Simulation summary

When I1 Na1 Si1 Sr2 (space group #99) (+6.75% shear strain between [100] and [001]) is calculated with PET-MAD-S 1.6 (machine-learned potential), the elastic strain energy is 1.609 meV atom⁻¹ and the tangential stress is 0.116 GPa. We ran SevenNet-l3i5 (machine-learned potential) on C5 Hf2 Nb1 Ta2 (space group #166) (-2% biaxial strain in the (0001) plane) and found that its elastic strain energy is 14.90 meV atom⁻¹ and its mean in-plane stress (negative in compression) is -10.33 GPa. We ran DFT (PBEsol) on ordered Cd0.25Hg0.5Zn0.25S (space group #8) (+1.5% shear strain between [010] and [100]) and found that its elastic strain energy is 0.272 meV atom⁻¹ and its tangential stress is 0.212 GPa. When ordered AlP0.5Sb0.5 (space group #156) (-3% uniaxial strain along [11-20], other dimensions held) is calculated with DFT (PBEsol), the elastic strain energy is 8.471 meV atom⁻¹ and the stress along the uniaxial loading direction (positive for tension) is -3.715 GPa. When Hg2 Te3 Zn1 (space group #5) (+1% uniaxial strain along [100]) is calculated with DFT (PBE), the elastic strain energy is 0.284 meV atom⁻¹ and the stress along the uniaxial loading direction (positive for tension) is 0.288 GPa. We ran DFT (PBE) on Co3 Fe1 S8 (space group #148) (-2% biaxial strain in the (0001) plane) (remark: doubtful) and found that its elastic strain energy is 8.716 meV atom⁻¹. We ran PET-MAD-S 1.6 (machine-learned potential) on ordered W0.5Mo0.5Si2 (space group #12) (+1.5% uniaxial strain along [001]) and found that its elastic strain energy is 3.165 meV atom⁻¹ and its stress along the uniaxial loading direction (positive for tension) is 4.873 GPa. When Ba1 Cu2 O2 (space group #141) (-3% biaxial strain in the (100) plane) is calculated with rigid-ion Morse (force field), the elastic strain energy is 15.05 meV atom⁻¹ and the mean in-plane stress (negative in compression) is -5.378 GPa. We ran Tersoff (force field) on SiGe (space group P3m1) (+1.5% uniaxial strain along [0001], other dimensions held) and found that its elastic strain energy is 2.622 meV atom⁻¹ and its stress along the uniaxial loading direction (positive for tension) is 2.592 GPa. When Hf2 N2 Zr1 (space group #166) (+2.4% biaxial strain in the (10-10) plane) is calculated with PET-OMAD-S (machine-learned potential), the elastic strain energy is 17.95 meV atom⁻¹ and the mean in-plane stress (negative in compression) is 8.354 GPa. When ordered In0.5Al0.5P0.5Sb0.5 (space group #25) (+1.5% uniaxial strain along [100]) is calculated with DFT (PBEsol), the elastic strain energy is 1.531 meV atom⁻¹ and the stress along the uniaxial loading direction (positive for tension) is 1.209 GPa. We ran SevenNet-0 (machine-learned potential) on zinc-blende gallium monoarsenide (space group #216) (+0.8% uniaxial strain along [110]) and found that its elastic strain energy is 0.338 meV atom⁻¹ and its stress along the uniaxial loading direction (positive for tension) is 0.570 GPa. We ran PET-OMat-S (machine-learned potential) on ordered W0.75Mo0.25O3 (space group #99) (-1.6% biaxial strain in the (001) plane) and found that its elastic strain energy is 10.33 meV atom⁻¹ and its mean in-plane stress (negative in compression) is -7.207 GPa. When Al1 N3 Sc2 (space group #12) (-4.5% uniaxial strain along [100], other dimensions held) is calculated with PET-MAD-S 1.6+D3(BJ) (machine-learned potential), the elastic strain energy is 34.03 meV atom⁻¹ and the stress along the uniaxial loading direction (positive for tension) is -24.56 GPa. When cubic barium metatitanate (space group #221) (-1.5% biaxial strain in the (001) plane) is calculated with DFT (PBEsol), the elastic strain energy is 6.676 meV atom⁻¹ and the mean in-plane stress (negative in compression) is -5.695 GPa. We ran r2SCAN meta-GGA on N6 Nb5 (space group #193) (+1% biaxial strain in the (11-20) plane) and found that its elastic strain energy is 3.755 meV atom⁻¹ and its mean in-plane stress (negative in compression) is 5.591 GPa.